1. orthorhombic LuNiC2 (Amm2, #38): LAK (remark: not checked against measurements; the lattice has imaginary phonons at 295 K in one or more functionals) product ρλ of resistivity and mean free path (constant mean free path, along a) 9.86 ×10⁻¹⁶ Ω m², product ρλ of resistivity and mean free path (constant mean free path, along b) 37.1 ×10⁻¹⁶ Ω m², product ρλ of resistivity and mean free path (constant mean free path, along c) 78.9 ×10⁻¹⁶ Ω m², product ρλ of resistivity and mean free path (constant mean free path, averaged over directions) 21.3 ×10⁻¹⁶ Ω m²
2. L12 ZrIr3 (Pm-3m), r2SCAN structure: HSE06 hybrid DFT product ρλ of resistivity and mean free path (constant mean free path) 9.41 ×10⁻¹⁶ Ω m²
3. B2 NiAl (Pm-3m), r2SCAN structure: HSE06 hybrid DFT product ρλ of resistivity and mean free path (constant mean free path) 7.26 ×10⁻¹⁶ Ω m²
4. orthorhombic HfMoGe (Pnma, #62), r2SCAN-relaxed structure, b < a < c: HSE06 hybrid DFT product ρλ of resistivity and mean free path (constant mean free path, along a) 24.5 ×10⁻¹⁶ Ω m², product ρλ of resistivity and mean free path (constant mean free path, along b) 30.0 ×10⁻¹⁶ Ω m², product ρλ of resistivity and mean free path (constant mean free path, along c) 22.8 ×10⁻¹⁶ Ω m², product ρλ of resistivity and mean free path (constant mean free path, from the conductivity's mean over directions) 25.4 ×10⁻¹⁶ Ω m²
5. Rb3Au7 (Cmmm), r2SCAN structure, axes a < c < b: r²SCAN with spin–orbit coupling product ρλ of resistivity and mean free path (constant mean free path, along a) 70.8 ×10⁻¹⁶ Ω m², product ρλ of resistivity and mean free path (constant mean free path, along b) 55.0 ×10⁻¹⁶ Ω m², product ρλ of resistivity and mean free path (constant mean free path, along c) 21.3 ×10⁻¹⁶ Ω m², product ρλ of resistivity and mean free path (constant mean free path, from the conductivity's mean over directions) 37.9 ×10⁻¹⁶ Ω m²
6. L12 Mg3In (Pm-3m, #221): DFT (PBEsol) (remark: not checked against measurements) product ρλ of resistivity and mean free path (constant mean free path) 9.02 ×10⁻¹⁶ Ω m²
7. orthorhombic LaZn2 (Imma, #74), DFT-r2SCAN optimised structure, a_0 < c_0 < b_0: LAK product ρλ of resistivity and mean free path (constant mean free path, along a) 14.0 ×10⁻¹⁶ Ω m², product ρλ of resistivity and mean free path (constant mean free path, along b) 13.0 ×10⁻¹⁶ Ω m², product ρλ of resistivity and mean free path (constant mean free path, along c) 15.3 ×10⁻¹⁶ Ω m², product ρλ of resistivity and mean free path (constant mean free path, from the conductivity's mean over directions) 14.0 ×10⁻¹⁶ Ω m²
8. hexagonal BaGe3 (P63/mmc, #194), r2SCAN-optimized geometry: r²SCAN with spin–orbit coupling product ρλ of resistivity and mean free path (constant mean free path, along a) 43.9 ×10⁻¹⁶ Ω m², product ρλ of resistivity and mean free path (constant mean free path, along c) 8.12 ×10⁻¹⁶ Ω m², product ρλ of resistivity and mean free path (constant mean free path, from the conductivity's mean over directions) 17.8 ×10⁻¹⁶ Ω m²